1. La4GaSb(100) slab in C2/c, 4.1 Å thick film: HSE06 vacuum work function 2.81 eV
2. YLuS2Te in C2: PBEsol (remark: doubtful: it relaxed to a cell whose proportions differ from the given one's by over 8%) bulk modulus B 50 GPa